DFT results

We ran rev-vdW-DF2 on Ru(C6H6)(chd) adsorbed on Al-terminated RuAl(100) precovered with 6.2 CH3 per nm² (1.61 nm² cell, chd: 1,3-cyclohexadiene) and found that its d_max(Ru-C) within the adsorbate is 2.25 Å and its maximum C-C bond length within the adsorbate is 1.53 Å.
We ran RPBE on a single Au adatom on Ru(0001) under 3% of biaxial tension (remark: the same calculation in r2SCAN+rVV10 missed its lab check on metal adatoms) and found that its adatom binding energy relative to the free atom (negative = bound) is -2.817 eV.